Calculated properties

compound	symmetry	case	theory	computed band gap [eV]	measured
tetragonal Zn2RuTi3	P4/mmm	-	DFT (LDA)	0.00	-
trigonal TaBa5Sb3O15	P3m1	in the unit cell of Sr5TaSb3O15	TPSSh	2.47	-
Ca2GeAs2	Cmc21	on the lattice of Ca2GeP2	DFT-PBEsol	0.00	-
L12 Pd3Ti	-	-	BLYP	0.00	-
orthorhombic InAgSe2	Fdd2	-	DFT-HSE06	0.94	InAgSe2 (I-42d): band gap = 1.23 eV (approximate)
cubic NiSr3O4	Pm-3m	in the unit cell of Sr3PbO4	DFT-r2SCAN	0.68	-
orthorhombic CuYBaTe3	Cmcm	-	DFT-HSE06	1.25	-
tetragonal Al5Ni4Ta	P4/mmm	-	WC	0.00	-